With r²SCAN+SOC, we obtain for GeSb4S7 in P21/m (remark: The undoped crystal's own electrons and holes change the coefficient by 10 μV/K or more up to 10¹⁸ per cm³ at 900 K, and the second set's often at heavier doping and lower temperature too. Those values hang on the gap, and on giving electrons and holes the same relaxation time. r2SCAN usually makes a gap too narrow. HSE06 gives these bands a gap of 1.58 eV) a thermoelectric power of the undoped crystal along its second-best conducting axis at 900 K of 23 μV/K. With r2SCAN, we obtain for Pt2Rh5Cr in I4/mmm a Vzz at the Pt nucleus of 3.69 ×10²¹ V/m² and a platinum electric field gradient (EFG) asymmetry parameter of 0.00.